Computed values

| crystal | symmetry | theory | calculated largest eigenvalue gap in the neighborhood of the Fermi level [eV] | calculated energy of the lowest unoccupied state relative to the highest occupied state [eV] |
|---|---|---|---|---|
| orthorhombic Fr5AuBr4 | Fmmm | DFT-r2SCAN | 2.820 | 2.820 |
| orthorhombic Cd2Zn3S2Se3 | Imm2 | M06-2X | 4.441 | 4.441 |